BaSrH2N2 in Amm2 by RPA@r²SCAN -> formation energy referenced to the Cmcm phases of SrHN and BaHN 26.76 meV per atom